Simulation summary

Compound; Space group; Functional; Result
Co2 O4 Sr1; No. 62; DFT-r2SCAN; "calculated density 6.38 g/cm³; formation energy with respect to competing phases 110 meV/atom; cohesive energy of the solid 5.01 eV/atom"
Ba1 Nb1 O3; No. 194; DFT-r2SCAN; "calculated density 6.52 g/cm³; formation energy with respect to competing phases 41 meV/atom; cohesive energy of the solid 6.47 eV/atom; Fermi-level density of states 0.22 per eV per atom"
As8 Bi4 O17; No. 7; r2SCAN+rVV10; "calculated density 6.26 g/cm³; cohesive energy of the solid 4.15 eV/atom"
CdSnF4; C2/c; DFT-PBEsol; "calculated density 5.64 g/cm³; formation energy with respect to competing phases 23 meV/atom"
Ni2 Sb1 Y5; No. 140; DFT-r2SCAN; "calculated density 5.79 g/cm³; formation energy with respect to competing phases 8 meV/atom; cohesive energy of the solid 4.61 eV/atom; Fermi-level density of states 0.81 per eV per atom"
Ni4 Si1; No. 87; DFT-r2SCAN; "calculated density 8.39 g/cm³; formation energy with respect to competing phases 58 meV/atom; cohesive energy of the solid 4.93 eV/atom; Fermi-level density of states 0.88 per eV per atom"
B6 Ba4 N12 Sr5; No. 215; DFT-r2SCAN; "calculated density 4.24 g/cm³; formation energy with respect to competing phases 18 meV/atom; cohesive energy of the solid 5.38 eV/atom"
Ti2GeO6; Pbcn; DFT-r2SCAN; "calculated density 4.95 g/cm³; formation energy with respect to competing phases 22 meV/atom; cohesive energy of the solid 6.17 eV/atom"
Pm30CdN30S; R-3; DFT-r2SCAN; calculated density 7.86 g/cm³
Sb2 Sn3 Te3; No. 160; r2SCAN+rVV10; "calculated density 6.37 g/cm³; formation energy with respect to competing phases 18 meV/atom; cohesive energy of the solid 3.10 eV/atom"
Sc6B6N2HF; R3m; DFT-r2SCAN; "calculated density 3.69 g/cm³; cohesive energy of the solid 6.08 eV/atom; Fermi-level density of states 0.214 per eV per atom"
As4 Be8 Cd1 K1 Ni12; No. 47; DFT-r2SCAN; "calculated density 6.13 g/cm³; formation energy with respect to competing phases 66 meV/atom; cohesive energy of the solid 4.20 eV/atom; Fermi-level density of states 0.42 per eV per atom"